Simulation summary

When CuCl (F-43m) is measured, the Debye temperature is 240 K (sphalerite, 300 K). According to PBEsol, zinc-blende copper(I) chloride in F-43m (starting from the zincblende phase) has an elastic-constant Debye temperature T$_{D}$ of 201.8 K. At the PET-OMat-S (machine-learned potential) level, Al$_{2}$Ga$_{4}$P$_{3}$As$_{3}$ in Cm shows an elastic-constant Debye temperature T$_{D}$ of 382.9 K.